[rev-vdW-DF2] boron nitride [#42], neutral O interstitial (O_{i}), supercell size: 24 atoms: largest displacement of a host atom = 0.242 Å